DFT results

a single Au adatom on Cu(100) under 3% of biaxial compression; RPBE (remark: the same calculation in r2SCAN+rVV10 missed its lab check on metal adatoms); adatom adsorption energy, E$_{ads}$ = E(slab+atom) − E(slab) − E(atom): -2.697 eV
single Na adatom on the Mo(100) surface; r²SCAN+rVV10 (remark: this method missed its lab check on metal adatoms; the slab's magnetism may be an artefact); adatom adsorption energy, E$_{ads}$ = E(slab+atom) − E(slab) − E(atom): -2.018 eV